{"formula": "amorphous InGaZnO4", "case": "reaction In-O + HF → In-F + H-O of one molecule with one In-O bond, at one 2.12 Å bond picked for a low transition state, with the attacked In bonded to 6 O, and the leaving O to 1 Zn and 2 In at angles of 116° and 138° to the bond, before the molecule comes", "xc": "r²SCAN+rVV10", "remark": "a learned potential made the glass", "atoms-in-molecules (AIM) charge on the In undergoing attack [e]": 1.94, "Bader charge on the leaving O atom [e]": -1.27}